Computed values

La₈NiIn₃ [P6₃mc] was studied in r²SCAN, where its mean atoms-in-molecules (AIM) basin volume for La equals 28.1 Å3, its mean atoms-in-molecules (AIM) basin volume for Ni equals 27.5 Å3 and its mean atoms-in-molecules (AIM) basin volume for In equals 40.7 Å3. MgPd₆Sb₂ [P6̄2m] was studied in r²SCAN, where its mean atoms-in-molecules (AIM) basin volume for Mg equals 5.3 Å3, its mean atoms-in-molecules (AIM) basin volume for Pd equals 18.2 Å3 and its mean atoms-in-molecules (AIM) basin volume for Sb equals 17.6 Å3. Ca2Cu6Ge5 [I4/mmm] was studied in r²SCAN, where its mean atoms-in-molecules (AIM) basin volume for Ca equals 13.5 Å3, its mean atoms-in-molecules (AIM) basin volume for Cu equals 14.7 Å3 and its mean atoms-in-molecules (AIM) basin volume for Ge equals 20.2 Å3. KZrVF7 [Pnna] was studied in r2SCAN+U, where its mean atoms-in-molecules (AIM) basin volume for K equals 19.7 Å3, its mean atoms-in-molecules (AIM) basin volume for Zr equals 9.5 Å3, its mean atoms-in-molecules (AIM) basin volume for V equals 10.6 Å3 and its mean atoms-in-molecules (AIM) basin volume for F equals 14.4 Å3. Within r²SCAN, Ti₂Ni₉Zn [P4/mmm] is found to have a mean atoms-in-molecules (AIM) basin volume for Ti of 8.8 Å3, a mean atoms-in-molecules (AIM) basin volume for Ni of 11.9 Å3 and a mean atoms-in-molecules (AIM) basin volume for Zn of 10.5 Å3. KVSe₂ [R3̄m] was studied in r²SCAN, where its mean atoms-in-molecules (AIM) basin volume for K equals 20.7 Å3, its mean atoms-in-molecules (AIM) basin volume for V equals 11.1 Å3 and its mean atoms-in-molecules (AIM) basin volume for Se equals 32.0 Å3. CsLi₂(SH)₃ [P2₁/m] was studied in r²SCAN, where its mean atoms-in-molecules (AIM) basin volume for Cs equals 39.5 Å3, its mean atoms-in-molecules (AIM) basin volume for Li equals 3.7 Å3, its mean atoms-in-molecules (AIM) basin volume for H equals 6.9 Å3 and its mean atoms-in-molecules (AIM) basin volume for S equals 36.3 Å3. Within r2SCAN+rVV10, C10H6Cl4CuF2N2 [P-1] is found to have a mean atoms-in-molecules (AIM) basin volume for Cu of 10.8 Å3, a mean atoms-in-molecules (AIM) basin volume for C of 9.4 Å3, a mean atoms-in-molecules (AIM) basin volume for N of 11.7 Å3, a mean atoms-in-molecules (AIM) basin volume for H of 5.7 Å3, a mean atoms-in-molecules (AIM) basin volume for Cl of 28.7 Å3 and a mean atoms-in-molecules (AIM) basin volume for F of 16.3 Å3. Within r²SCAN, Sc8In [I4/mmm] is found to have a mean atoms-in-molecules (AIM) basin volume for Sc of 21.1 Å3 and a mean atoms-in-molecules (AIM) basin volume for In of 40.8 Å3. Cs2Na2BaF7 [C2/m] was studied in r²SCAN, where its mean atoms-in-molecules (AIM) basin volume for Cs equals 35.2 Å3, its mean atoms-in-molecules (AIM) basin volume for Na equals 7.6 Å3, its mean atoms-in-molecules (AIM) basin volume for Ba equals 22.8 Å3 and its mean atoms-in-molecules (AIM) basin volume for F equals 15.6 Å3. Zr₂Nb₄Ga₃C₃ [C2/c] was studied in r²SCAN, where its mean atoms-in-molecules (AIM) basin volume for Zr equals 14.0 Å3, its mean atoms-in-molecules (AIM) basin volume for Nb equals 13.9 Å3, its mean atoms-in-molecules (AIM) basin volume for Ga equals 20.6 Å3 and its mean atoms-in-molecules (AIM) basin volume for C equals 12.0 Å3. Ca2PdZn2 [C2/c] was studied in r²SCAN, where its mean atoms-in-molecules (AIM) basin volume for Ca equals 15.3 Å3, its mean atoms-in-molecules (AIM) basin volume for Pd equals 31.8 Å3 and its mean atoms-in-molecules (AIM) basin volume for Zn equals 23.8 Å3.